1. In-Ga-O in the amorphous phase (In:Ga at. ratio 1:2), O atom (bonded to 1 In and 2 Ga; 3.22 Å from the defect) (the higher in coupling of 2 such) at an O vacancy holding one H (charge +1; as H on metal; the missing O was bonded to 1 In and 2 Ga; nearest metals Ga at 1.9 Å, Ga at 2.0 Å, In at 2.3 Å, In at 3.3 Å and Ga at 3.5 Å): LAK on r2SCAN geometries (remark: such values missed their lab check; a learned potential made the glass) quadrupole coupling C_Q of ¹⁷O 4.35 MHz
2. bare Ru(0001) versus methylated amorphous SiO2 (SiOCH model) with 2.8 Si-CH3 per nm² and 1.4 OH per nm², initial uptake of tricarbonyl(1,3-cyclohexadiene)ruthenium after the inhibitor bis(dimethylamino)dimethylsilane (100 Pa; a full layer wherever it stays), precursor at 10 Pa: transition-state theory on rev-vdW-DF2//r2SCAN+rVV10 (no better than guessing on published processes) (remark: this method missed its lab check on sticking probabilities; first steps on ideal surfaces, not a film's selectivity; one patch of a glass that a learned potential made; the slab may have a lower form; this approach missed its lab check on selectivity; uptake on Ru(0001) is rough; uptake on SiOCH may be too high) log10 of the uptake rate on Ru(0001) over that on SiOCH (150 °C) 7.1, log10 of the uptake rate on Ru(0001) over that on SiOCH (250 °C) 5.6, log10 of the uptake rate on Ru(0001) over that on SiOCH (350 °C) 4.6
3. rearranged form of amorphous SiO2 with F, after adsorbing 1.4 HF per nm², reaction HF(g) → HF(surface, split or whole), 1.45 nm² cell: r2SCAN+rVV10 (remark: not checked against measurements; a rebuilt layer, which a real surface needn't reach; one patch of a glass that a learned potential made) mean reaction energy (from zero up to this coverage) -0.93 eV, mean reaction energy (from 0.7 per nm² up to this coverage) -0.80 eV
4. rock-salt MgO with 1 Be for Mg in 16 formula units, (001) film clamped to the lattice of NbN, space group Cm, pseudocubic axes a ≤ b: r2SCAN+rVV10 (remark: not checked against measurements) lattice constant a 4.405 Å, lattice constant b 4.405 Å, lattice constant c 4.050 Å, volume per formula unit 19.65 Å³, largest deviation of a cell angle from 90° 0.3 degrees